compound, symmetry, method, B_0 [GPa]
Zr5Al3, "I4/mcm, No. 140", DFT (PBEsol), 108